Computed values

Crystal & Case & Functional & Remark & Result \\
\hline
Mo(110)-(2×1) with 0.5 ML of O in threefold hollow sites & F atom (bonded to 2 Mo of the surface; F-surface Mo 2.09 to 2.12 Å; one of 2 alike) of reacted NF3 (split into N (on Mo) and 3 × F (on Mo)), adsorbate coverage of 0.89 per nm² & RPBE ΔSCF on r2SCAN+rVV10 geometries & not checked against measurements; other products may be lower & F 1s BE shift (after adding the work function of the surface without adsorbates, reference: F attached to N in NF$_3$ vapor) -5.89 eV \\
clean (0001) face of Al$_2$O$_3$ in the alpha phase & F atom (in CF; bonded to C) of reacted CF2 (split into CF (on Al and O) and F (on Al)), adsorbate coverage of 0.73 per nm² & r2SCAN ΔSCF on r2SCAN+rVV10 geometries & not checked against measurements; other products may be lower & ΔE$_B$(F 1s) relative to C-bonded F in CF$_2$ gas -2.82 eV; initial-state contribution to the F 1s core-level shift relative to F bonded to C in gas-phase CF$_2$ -0.92 eV; final-state term of ΔBE(F 1s) vs. gas-phase CF$_2$ (reference F bonded to C) -1.90 eV \\
bare NiAl(110) & F atom (bonded to 2 Al of the surface) of reacted ClF3 (split into Cl (on Al and Ni) and 3 × F (on Al)), coverage 1.08 per nm² & RPBE ΔSCF on r2SCAN+rVV10 geometries & not checked against measurements; other products may be lower & F 1s XPS chemical shift (work function of the adsorbate-free surface added) from the average of the chemically distinct F atoms bonded to Cl in gas-phase ClF$_3$ -3.13 eV \\
pristine monoclinic HfO$_2$(-111) & F atom (in F3Si; bonded to Si, and to Hf of the surface) of reacted SiF4 (split into F3Si (on Hf and O) and F (on Hf)), adsorbate coverage of 0.76 per nm² & r2SCAN ΔSCF on r2SCAN+rVV10 geometries & not checked against measurements; other products may be lower & ΔE$_B$(F 1s) relative to Si-bonded F in SiF$_4$ gas -1.52 eV; initial-state contribution to the F 1s core-level shift relative to F bonded to Si in gas-phase SiF$_4$ 0.41 eV; final-state term of ΔBE(F 1s) vs. gas-phase SiF$_4$ (reference F bonded to Si) -1.93 eV \\